crystal; case; functional; remark; result
P42/nmc-phase HfO2 whose cation sites are 3.12% Mg and whose O sites are 1.56% vacant, the vacancies compensating the dopant; epitaxial constraint: polar phase (111), biaxial strain 0%, orientation of lowest energy for this phase, 1 SQS, Hf31MgO63; r2SCAN meta-GGA; "the same calculation in r2SCAN+rVV10 missed its lab check; the tetragonal cell is distorted, and is tetragonal only on average"; "mean static k value at fixed strain 31.4; static permittivity normal to the film at fixed strain, with its fourfold axis at about 55° to the film's normal 33.6; lowest principal static κ at fixed strain 22.3; intermediate principal value of the clamped static dielectric tensor 30.8; highest principal static k value at fixed strain 41.2"
otherwise H-covered Si(110); "reaction SiH3CH3(g) → SiH2CH3* + H* (dissociative adsorption; SiH2CH3 goes to the Ge atom and H to the Si atom) at two bonded surface atoms (bare Si and bare Ge), 1.25 nm² cell"; transition-state theory on HSE06-D3(BJ)//r2SCAN+rVV10; r2SCAN+rVV10 missed its lab check on barriers; "log10(rate/s⁻¹) per free site from the gas at 1 Torr, 400 °C 1.9; log10(rate/s⁻¹) per free site from the gas at 1 Torr, 600 °C 1.9; log10(rate/s⁻¹) per free site from the gas at 1 Torr, 800 °C 1.9; log10(rate/s⁻¹) per free site from the gas at 1 Torr, 1000 °C 2.0; log10 of the rate coefficient in s⁻¹ for crossing the barrier out of the adsorbed state at 400 °C 8.8; log10 of the rate coefficient in s⁻¹ for crossing the barrier out of the adsorbed state at 600 °C 9.6"